Calculated properties

When RuRb4O5 in C2, no. 5 is calculated with r2SCAN, the maximum sphere-projected spin moment is 0.87 μB.